Simulation summary

formula; space group; system; functional; remark; result
4H-SiC; -; interstitial Pt (Ptᵢ), lowest-energy state along the hop path; r2SCAN; "a rival form or path lies close; not checked against measurements"; "lowest principal value of the defect elastic dipole, q = +2, Fermi energy at the valence-band maximum (expansion positive) 23.1 eV; middle principal elastic dipole moment at charge +2, Fermi level at VBM (sign convention: positive expands the crystal) 30.1 eV; P1 in the +2 charge state for EF = Ev (elastic dipole principal values ordered P1 ≥ P2 ≥ P3, positive for dilatation of the crystal) 48.4 eV"
ZrHfO₄; Pc; interstitial He (Heᵢ), ordered alloy, at the energy minimum of the migration path; r2SCAN; "a rival form or path lies close; not checked against measurements"; "P_min (q = 0), lowest principal value of the elastic dipole tensor Pij (P > 0 for expansion) 4.2 eV; median of the three elastic dipole tensor eigenvalues for the defect with charge 0 (positive when the crystal tends to expand) 5.8 eV; largest eigenvalue of the defect force-dipole tensor at charge 0 (positive when the defect expands the lattice) 7.6 eV"
ZnGaInO₄; P2/m; vacancy–Sn defect pair (V_O–Sn_Ga), ordered cations, ground-state configuration in each charge state; HSE06; "the pair may not be bound; not checked against measurements"; "lowest principal value of the defect elastic dipole, q = +3, Fermi energy at the valence-band maximum (expansion positive) 10.0 eV; middle principal elastic dipole moment at charge +3, Fermi level at VBM (sign convention: positive expands the crystal) 17.5 eV; P1 in the +3 charge state for EF = Ev (elastic dipole principal values ordered P1 ≥ P2 ≥ P3, positive for dilatation of the crystal) 32.3 eV"
Si; -; substitutional vanadium, most favourable atomic arrangement for each defect charge; DD-r2SCAN; the spin is unsure; "P_min (q = 0), lowest principal value of the elastic dipole tensor Pij (P > 0 for expansion) 2.6 eV; median of the three elastic dipole tensor eigenvalues for the defect with charge 0 (positive when the crystal tends to expand) 2.6 eV; largest eigenvalue of the defect force-dipole tensor at charge 0 (positive when the defect expands the lattice) 5.4 eV"
theta-Al₂O₃; -; interstitial H (Hᵢ), lowest-energy state along the hop path; PBEsol; not checked against measurements; "lowest principal value of the defect elastic dipole, q = -1, Fermi energy at the valence-band maximum (expansion positive) 2.4 eV; middle principal elastic dipole moment at charge -1, Fermi level at VBM (sign convention: positive expands the crystal) 6.6 eV; P1 in the -1 charge state for EF = Ev (elastic dipole principal values ordered P1 ≥ P2 ≥ P3, positive for dilatation of the crystal) 11.6 eV"
C; Fd-3m; vacancy of C next to interstitial H, in its lowest form at each charge; HSE06; -; "P_min (q = 0), lowest principal value of the elastic dipole tensor Pij (P > 0 for expansion) 1.6 eV; median of the three elastic dipole tensor eigenvalues for the defect with charge 0 (positive when the crystal tends to expand) 7.8 eV; largest eigenvalue of the defect force-dipole tensor at charge 0 (positive when the defect expands the lattice) 12.0 eV"
wurtzite GaN; P63mc; interstitial N next to interstitial N, in its lowest form at each charge; r2SCAN; not checked against measurements; "lowest principal value of the defect elastic dipole, q = +2, Fermi energy at the valence-band maximum (expansion positive) 10.0 eV; middle principal elastic dipole moment at charge +2, Fermi level at VBM (sign convention: positive expands the crystal) 24.0 eV; P1 in the +2 charge state for EF = Ev (elastic dipole principal values ordered P1 ≥ P2 ≥ P3, positive for dilatation of the crystal) 44.7 eV"
InP; -; phosphorus–indium divacancy (V_P–V_In), most favourable atomic arrangement for each defect charge; HSE06; -; "lowest principal value of the defect elastic dipole, q = +1, Fermi energy at the valence-band maximum (expansion positive) 1.1 eV; middle principal elastic dipole moment at charge +1, Fermi level at VBM (sign convention: positive expands the crystal) 2.2 eV; P1 in the +1 charge state for EF = Ev (elastic dipole principal values ordered P1 ≥ P2 ≥ P3, positive for dilatation of the crystal) 4.6 eV"
monoclinic HfO2; P21/c; N on O's site next to interstitial Li, in its lowest form at each charge; HSE06; not checked against measurements; "P_min (q = 0), lowest principal value of the elastic dipole tensor Pij (P > 0 for expansion) -0.3 eV; median of the three elastic dipole tensor eigenvalues for the defect with charge 0 (positive when the crystal tends to expand) 3.4 eV; largest eigenvalue of the defect force-dipole tensor at charge 0 (positive when the defect expands the lattice) 10.4 eV"
β-Si₃N₄; -; P–C defect pair (P_Si–C_Si), most favourable atomic arrangement for each defect charge; r2SCAN; not checked against measurements; "lowest principal value of the defect elastic dipole, q = -1, Fermi energy at the valence-band maximum (expansion positive) -12.4 eV; middle principal elastic dipole moment at charge -1, Fermi level at VBM (sign convention: positive expands the crystal) -12.1 eV; P1 in the -1 charge state for EF = Ev (elastic dipole principal values ordered P1 ≥ P2 ≥ P3, positive for dilatation of the crystal) 1.0 eV"
wurtzite AlN; P63mc; Tc on Al's site, in its lowest form at each charge; r2SCAN; not checked against measurements; "P_min (q = 0), lowest principal value of the elastic dipole tensor Pij (P > 0 for expansion) 1.3 eV; median of the three elastic dipole tensor eigenvalues for the defect with charge 0 (positive when the crystal tends to expand) 8.2 eV; largest eigenvalue of the defect force-dipole tensor at charge 0 (positive when the defect expands the lattice) 8.2 eV"
monoclinic ZrO2; P21/c; Ge on Zr's site next to a vacancy of O, in its lowest form at each charge; HSE06; not checked against measurements; "P_min (q = 0), lowest principal value of the elastic dipole tensor Pij (P > 0 for expansion) 1.6 eV; median of the three elastic dipole tensor eigenvalues for the defect with charge 0 (positive when the crystal tends to expand) 5.1 eV; largest eigenvalue of the defect force-dipole tensor at charge 0 (positive when the defect expands the lattice) 6.4 eV"
diamond-cubic Ge; Fd-3m; interstitial H next to interstitial H, in its lowest form at each charge; HSE06; -; "P_min (q = 0), lowest principal value of the elastic dipole tensor Pij (P > 0 for expansion) 2.6 eV; median of the three elastic dipole tensor eigenvalues for the defect with charge 0 (positive when the crystal tends to expand) 2.8 eV; largest eigenvalue of the defect force-dipole tensor at charge 0 (positive when the defect expands the lattice) 2.8 eV"